{"formula": "ZrO₂ in the tetragonal P42/nmc structure with Na replacing 6.25% of the cations, charge-balanced by vacancies on 4.69% of the O sites", "case": "cell and ions relaxed to zero stress, single Zr₃₀Na₂O₆₁ SQS cell", "xc": "r2SCAN+rVV10", "effective coordination number of Na": 5.4, "mean bond length of Na [Å]": 2.316, "effective coordination number of Zr": 6.7, "mean bond length of Zr [Å]": 2.153, "effective coordination number of O": 3.5, "mean bond length of O [Å]": 2.158}